Calculated properties

- In₄SnTe₈ [R3m]: HSEsol net moment 0.00 μB per atom
- HfMnAs [Pnma]: r²SCAN net moment 0.00 μB per atom